Calculated properties

Crystal  Space group  Functional  Result
CoGa2Se4  P-3m1  r²SCAN+rVV10  μ_Co 1.13 μ_B
Mn7O12  Im-3  r²SCAN+U  μ_O -0.03 μ_B